Calculated properties

## cleavage of the Al–N bond by HCl in water for the Al(OH)2(H2O)-NHAl(OH)2(H2O) cluster model of AlN, adduct-free direct pathway, 1 M etchant as a preformed complex, 3 added explicit waters
r²SCAN-D4/SMD//B3LYP-D4 results
remark: this method missed its lab check; the metal has fewer neighbors than in many solids, so may react far more easily than its film; the metal may hold too few waters; ωB97M-V's barriers on metals are below measured ones; forms with a further bridge, which can be much lower, were left out
Gibbs energy of activation at 25 °C taken as the largest increase from the reactants or any preceding minimum: 58.6 kJ mol⁻¹
base-10 logarithm of the per-bond Eyring rate in s⁻¹ at 25 °C and a pre-associated etchant concentration of 1 mol L⁻¹: 2.5